First-principles data

3C-SiC (F-43m), B on Si's site next to interstitial H, in its lowest form at each charge
functional: HSE06
remark: not checked against measurements
defect relaxation volume for q = 0: -1.4 Å^3
formation energy sensitivity to equibiaxial tensile strain in the (001) plane for the defect with charge 0, ∂E_form/∂ε: 27 meV/%
rate of change of the formation energy with uniaxial-stress tensile strain along [110], q = 0, lowest value over orientations: -45 meV/%
highest slope of formation energy vs. tensile strain among defect orientations, uniaxial stress along [110], charge 0: 73 meV/%

diamond cubic elemental silicon, interstitial Os, lowest formation energy configuration for each q
functional: DD-r2SCAN
defect relaxation volume for q = 0: 1.1 Å^3
formation energy sensitivity to equibiaxial tensile strain in the (001) plane for the defect with charge 0, ∂E_form/∂ε: -9 meV/%
strain coefficient of the formation energy for uniaxial stress along [110], tension positive, charge state q = 0: -4 meV/%

monoclinic hafnium(IV) oxide, complex of C incorporated on the O sublattice and Si incorporated on the Hf sublattice, lowest formation energy configuration for each q
functional: DD-r2SCAN
remark: not checked against measurements
relaxation volume ΔV_rel of the +3 charge state, Fermi energy at the valence band edge: -0.9 Å^3
relaxation volume for q = +3, EF at the CBM: 2.8 Å^3